DFT results

[HSEsol] AgAlSe₂ (space group P4̄m2), +3% (001) biaxial strain, out-of-plane dimension fixed: strong-absorption edge at α = 10 × 10⁴ cm⁻¹ = 3.352 eV, optical reflectivity at a wavelength of 589 nm = 19.92 %, refractive index at 589 nm = 2.605, k at 589 nm = 0.130, refractive index at 193 nm = 2.533, k at 193 nm = 1.671 [experiment: unstrained AgAlSe2 (chalcopyrite, I-42d): refractive index = 2.47]
[HSE06 hybrid DFT] Ir₄Bi₄TeS₃ (space group R3): strong-absorption edge at α = 10 × 10⁴ cm⁻¹ = 1.820 eV, optical reflectivity at a wavelength of 589 nm = 47.88 %, refractive index at 589 nm = 5.207, k at 589 nm = 1.199, refractive index at 193 nm = 1.980, k at 193 nm = 2.389
[r2SCAN meta-GGA] double perovskite Ca₃WO₆, uniaxial strain ε = +2.4% along [100]: strong-absorption edge at α = 10 × 10⁴ cm⁻¹ = 4.027 eV, optical reflectivity at a wavelength of 589 nm = 13.94 %, refractive index at 589 nm = 2.191, k at 589 nm = 0.000, refractive index at 193 nm = 1.601, k at 193 nm = 0.540
[PBE0] ScGa2YN4 (space group Pmm2): strong-absorption edge at α = 10 × 10⁴ cm⁻¹ = 4.693 eV, optical reflectivity at a wavelength of 589 nm = 16.36 %, refractive index at 589 nm = 2.358, k at 589 nm = 0.000, refractive index at 193 nm = 3.624, k at 193 nm = 1.296
[DFT (PBEsol)] anatase TiO₂, uniaxial strain ε = -1.5% along [100]: strong-absorption edge at α = 10 × 10⁴ cm⁻¹ = 3.064 eV, refractive index at 589 nm = 2.761, k at 589 nm = 0.000, refractive index at 193 nm = 2.220 [experiment: unstrained TiO2 (anatase, I41/amd): refractive index = 2.6 (at 589 nm, natural mineral)]
[PBE0] La₃Cu₃Sb₄ (space group I4̄3d), (110) in-plane biaxial strain of +1.5%: strong-absorption edge at α = 10 × 10⁴ cm⁻¹ = 1.822 eV, optical reflectivity at a wavelength of 589 nm = 49.09 %, refractive index at 589 nm = 5.494, k at 589 nm = 0.996, refractive index at 193 nm = 1.500, k at 193 nm = 2.506
[r2SCAN+D3(BJ)] Zr₂SOH₂Br₂ (space group Pm): strong-absorption edge at α = 10 × 10⁴ cm⁻¹ = 3.014 eV, optical reflectivity at a wavelength of 589 nm = 21.55 %, refractive index at 589 nm = 2.733, k at 589 nm = 0.000, refractive index at 193 nm = 2.154, k at 193 nm = 1.751
[r2SCAN meta-GGA] BaPb₂Te₃ (space group P3̄m1): strong-absorption edge at α = 10 × 10⁴ cm⁻¹ = 2.156 eV, optical reflectivity at a wavelength of 589 nm = 43.86 %, refractive index at 589 nm = 4.899, k at 589 nm = 0.324, refractive index at 193 nm = 1.106, k at 193 nm = 1.133
[AK13] Cu₂InAlSe₄ (space group Fmm2): strong-absorption edge at α = 10 × 10⁴ cm⁻¹ = 1.895 eV, optical reflectivity at a wavelength of 589 nm = 23.02 %, refractive index at 589 nm = 2.697, k at 589 nm = 0.587, refractive index at 193 nm = 2.476, k at 193 nm = 1.302
[QSGW] SnS₃ (space group P2₁/m), 1.5 GPa: strong-absorption edge at α = 10 × 10⁴ cm⁻¹ = 1.458 eV, optical reflectivity at a wavelength of 589 nm = 42.53 %, refractive index at 589 nm = 3.763, k at 589 nm = 1.872, refractive index at 193 nm = 1.877, k at 193 nm = 1.742
[LAK] cubic antiperovskite Ca₃GeO (space group Pm3̄m), 3 GPa: strong-absorption edge at α = 10 × 10⁴ cm⁻¹ = 1.157 eV, optical reflectivity at a wavelength of 589 nm = 32.97 %, refractive index at 589 nm = 3.209, k at 589 nm = 1.197, refractive index at 193 nm = 1.138, k at 193 nm = 1.535
[HSE06 hybrid DFT] Na₂LiAu₃C₆ (space group R32): strong-absorption edge at α = 10 × 10⁴ cm⁻¹ = 3.469 eV, refractive index at 589 nm = 2.037, refractive index at 193 nm = 1.343, k at 193 nm = 1.164
[r2SCAN+D3(BJ)] Sr2SeI2 (space group P-3m1): strong-absorption edge at α = 10 × 10⁴ cm⁻¹ = 4.009 eV, optical reflectivity at a wavelength of 589 nm = 12.73 %, refractive index at 589 nm = 2.110, k at 589 nm = 0.000, refractive index at 193 nm = 2.402, k at 193 nm = 1.401
[HSE06 hybrid DFT] LaTaN₂O (space group Fmmm), Fmmm input geometry: strong-absorption edge at α = 10 × 10⁴ cm⁻¹ = 2.447 eV, optical reflectivity at a wavelength of 589 nm = 25.88 %, refractive index at 589 nm = 3.003, k at 589 nm = 0.427, refractive index at 193 nm = 2.229, k at 193 nm = 1.306
[HSE06 hybrid DFT] Tl2ZnF4 (space group I4/mmm), +2% biaxial strain in the (001) plane, other dimensions held: strong-absorption edge at α = 10 × 10⁴ cm⁻¹ = 5.237 eV, optical reflectivity at a wavelength of 589 nm = 7.350 %, refractive index at 589 nm = 1.744, k at 589 nm = 0.000, refractive index at 193 nm = 1.942, k at 193 nm = 1.008
[ωB97X] RuO4 (space group C2/c), at 1.5 GPa: strong-absorption edge at α = 10 × 10⁴ cm⁻¹ = 8.647 eV, optical reflectivity at a wavelength of 589 nm = 10.25 %, refractive index at 589 nm = 1.942, k at 589 nm = 0.000, refractive index at 193 nm = 2.231, k at 193 nm = 0.000
[B1WC] Be₂Zn₂STe₃ (space group Pmm2), 2 GPa: strong-absorption edge at α = 10 × 10⁴ cm⁻¹ = 3.712 eV, optical reflectivity at a wavelength of 589 nm = 21.86 %, refractive index at 589 nm = 2.756, k at 589 nm = 0.000, refractive index at 193 nm = 2.247, k at 193 nm = 2.824
[HSE06 hybrid DFT] SrAsH (space group R3m), +1.5% (0001) biaxial strain, out-of-plane dimension fixed: strong-absorption edge at α = 10 × 10⁴ cm⁻¹ = 2.605 eV, optical reflectivity at a wavelength of 589 nm = 22.14 %, refractive index at 589 nm = 2.778, k at 589 nm = 0.001, refractive index at 193 nm = 2.243, k at 193 nm = 1.588
[r2SCAN-L] tetragonal YNbO₄, (001) in-plane biaxial strain of +2%: strong-absorption edge at α = 10 × 10⁴ cm⁻¹ = 4.224 eV, optical reflectivity at a wavelength of 589 nm = 15.80 %, refractive index at 589 nm = 2.319, k at 589 nm = 0.000, refractive index at 193 nm = 2.485, k at 193 nm = 0.854
[r2SCAN meta-GGA] Pb₃ZnSTe₃ (space group R3m): strong-absorption edge at α = 10 × 10⁴ cm⁻¹ = 1.922 eV, optical reflectivity at a wavelength of 589 nm = 33.25 %, refractive index at 589 nm = 3.529, k at 589 nm = 0.798, refractive index at 193 nm = 1.106, k at 193 nm = 1.867
[HSE06 hybrid DFT] Ag₂Bi₂ZrO₄Se₂ (space group I4/mmm), (001) in-plane biaxial strain of +0.75%: strong-absorption edge at α = 10 × 10⁴ cm⁻¹ = 2.280 eV, optical reflectivity at a wavelength of 589 nm = 32.97 %, refractive index at 589 nm = 3.686, refractive index at 193 nm = 1.812, k at 193 nm = 1.889
[HSE12] BaCaAl₄Se₄Te₄ (space group C222): strong-absorption edge at α = 10 × 10⁴ cm⁻¹ = 4.053 eV, optical reflectivity at a wavelength of 589 nm = 17.88 %, refractive index at 589 nm = 2.466, k at 589 nm = 0.000, refractive index at 193 nm = 2.357, k at 193 nm = 2.182
[r2SCAN meta-GGA] HgN₄H₈Cl₂ (space group C2/m), cell parameters taken from ZnN₄H₈Cl₂: strong-absorption edge at α = 10 × 10⁴ cm⁻¹ = 5.051 eV, optical reflectivity at a wavelength of 589 nm = 9.913 %, refractive index at 589 nm = 1.919, k at 589 nm = 0.000, refractive index at 193 nm = 2.322, k at 193 nm = 0.725
[MS2] ZnSiP₂ (space group Pna2₁), uniaxial strain ε = +1.5% along [100]: strong-absorption edge at α = 10 × 10⁴ cm⁻¹ = 2.971 eV, optical reflectivity at a wavelength of 589 nm = 29.84 %, refractive index at 589 nm = 3.408, k at 589 nm = 0.001, refractive index at 193 nm = 1.727, k at 193 nm = 2.679 [experiment: unstrained ZnSiP2 (I-42d): refractive index = 3.31 (at 600 nm, in the basal plane, 300 K)]